We ran r²SCAN+rVV10 on monoclinic KSbS2 (C2/c) and found that its magnetization M is 0.00 μB per atom.

When ScSe (P63/mmc) is calculated with PBEsol, the magnetization M is 0.00 μB per atom.